Computed values

At the PET-MAD-S 1.6+D3(BJ) (machine-learned potential) level, a two-dimensional crystal of MgI2 (magnesium iodide) shows a formation enthalpy of -1.42 eV per atom.